DFT results

InGa3(BO3)4 (P21/c)
functional: r2SCAN+rVV10
energy of the next band above the CBM at the same k-point, relative to the CBM: 1.98 eV
smallest separation ΔE$_{min}$ to the next band for near-edge hole states: 0.00 eV
effective hole mass m$_{h}$* along the direction of smallest mass: 2.25 m_0
hole effective mass in the heaviest direction: 7.34 m_0
depth of the highest opposite-spin valence state below the valence band maximum: 0.00 eV
energy separation to the next band at the valence band maximum: 0.10 eV

AgRh$_{2}$Se$_{4}$ (Fd$\bar{3}$m)
functional: r2SCAN+rVV10
heat of formation: -0.4 eV/atom